DFT results

silicon-rich hydrogenated amorphous silicon nitride (SiN:H) with 13% H (modelled as Si52N56H16), reaction Si-Si + HCl → Si-Cl + H-Si of one molecule with one Si-Si bond, at one 2.41 Å bond picked as typical, with the attacked Si bonded to 1 H, 2 N and 1 Si, and the leaving Si to 3 N and 1 Si at angles of 107°, 110° and 111° to the bond, with the molecule beside it, before it reacts by r²SCAN+rVV10 (remark: the glass is a bond-switching model) -> internuclear distance r(Si–Si), attacked atom to leaving atom 2.44 angstrom, Si–Cl distance (attacked atom to the molecule's Cl) 2.70 angstrom, separation of the migrating hydrogen from the molecule-derived chlorine 1.35 angstrom, internuclear distance r from the migrating H to the leaving-group Si 3.69 angstrom